Calculated properties

r2SCAN gives BaSrNb2O6 (space group R-3m) (on the lattice of BaSrTi2O6) a density of states within about 0.2 eV of the Fermi energy of 0.228 states/eV per atom. r2SCAN predicts that Hf₂Ti₂VN₅ (space group I4/mmm) (at 8 GPa) has a computed band gap of 0.00 eV. r2SCAN+D3(BJ) predicts that AsSI (space group Pnma) (+2% biaxial strain in the (001) plane) has a unit-cell parameter a of 8.677 Å, a b lattice parameter of 3.936 Å, a c lattice constant of 9.905 Å, a density of 4.592 g/cc, a mean NN distance of 2.482 Å and a distance from arsenic to the closest atom in its first coordination shell of 2.256 Å. PBE+D3(BJ) gives beta-GaSe (space group P6₃/mmc) (-0.8% biaxial strain in the (0001) plane) an E(ε) − E(0) of 1.383 meV atom⁻¹. GFN1-xTB (tight binding) gives WMo₃S₆Se₂ (space group Cm) (at 3 GPa) (remark: doubtful: it relaxed to a cell whose proportions differ from the given one's by over 8%) an electron band mass of 0.99 m0. r2SCAN predicts that InTe (space group P6₃/mmc) has a formation energy per atom of -0.38 eV atom⁻¹. When InTe (I4/mcm) is measured, the formation enthalpy is -17.2 kcal/mol (298 K). PBEsol gives ZrHfMn (space group Imma) (remark: doubtful: it includes the strain energy of another functional's geometry) a formation energy per atom of -0.03 eV atom⁻¹. PBE predicts that CdHgZn2S4 (space group Cm) (-3.6% biaxial strain in the (010) plane) has a V/N of 22.5 Å^3/atom.